First-principles data

crystal, space group, system, functional, remark, mean electron effective mass [electron masses], measured
4H-SiC, P63mc, "+3% biaxial strain in the (0001) plane, other dimensions held", TASK, -, 0.33, "unstrained SiC (4H, P63mc): electron mass 0.36 m_e (conductivity)"
ordered Ga0.25Al0.75N, Pm, +1.2% shear strain between [100] and [010], r²SCAN, -, 0.29, -
ordered CdS0.8Se0.2, Imm2, -, GGA-PBEsol, -, 0.10, -
AlAs3BGa, P3m1, -, r²SCAN, -, 0.12, -
MgPb4Se3Te2, Cm, +2.25% shear strain between [100] and [010], LDA, -, 0.20, -
CuNaO, P4/mmm, -, LDA, -, 0.54, -
Na3Li2F5, R-3m, "+4.5% uniaxial strain along [0001], other dimensions held", GGA-PBE, -, 0.67, -
ordered AlSe0.5S0.5, P-6m2, -, PBE+D3(BJ), doubtful: the result may have an error that comes from the set-up or the analysis, 0.81, -
Cu2InO4Sc, P-3m1, -, r2SCAN+D3(BJ), -, 0.52, -
BiAl3O6, R3, -, GGA-PBE, -, 0.63, -
GaAl2As3, Imm2, -1.2% uniaxial strain along [100], optB88-vdW, -, 0.09, -
GeSi2, P3m1, +1% uniaxial strain along [0001], r²SCAN, -, 0.27, -
ordered Sc1.5Al0.5BN3, Cm, -, rev-vdW-DF2, -, 1.84, -
Ga4TeSeS2, Pm, -, PBEsol+SOC, -, 0.32, -
ordered Sc0.5In0.5N, P3m1, -, LDA, -, 0.21, -
SrZn2PAs, P4mm, -, RPBE, -, 0.19, -